magnesium substituting for tungsten at the (211) twin boundary in C11b WSi2 (one solute atom per 0.85 nm²) was studied in r²SCAN (remark: not checked against measurements), where its segregation energy from a substitutional site in bulk WSi2 (negative if bound) (most stable site) equals -1.13 eV. B on the Si site at the tetragonal WSi2(110)/Si-terminated 3C-SiC(111) coincidence interface (one solute atom per 0.71 nm², matched at 4:9 surface cells, rotated by 0.2°, SiC strained by -1.7% and -2.5%) was studied in r²SCAN (remark: not checked against measurements; an idealized interface, with no sites tried inside the SiC), where its segregation energy from a substitutional site in bulk WSi2 (negative if bound) (most stable site) equals 0.09 eV.